Mn9Co8ZnAl18 in C2/m by r2SCAN => volume 12.6 Å³/atom
NdZnPO in R-3m by HSE06 (remark: 4f levels left out) => computed band gap 2.00 eV
tetragonal MnNi7As2 in I4/mmm by r²SCAN, with faces that a learned potential relaxed and DFT didn't => formation energy of a 5 nm particle, from slabs that a learned potential relaxed and DFT didn't -0.016 eV per atom
La2RhAl4Si2 in I4/mmm, (001) surface by r2SCAN => work function 2.20 eV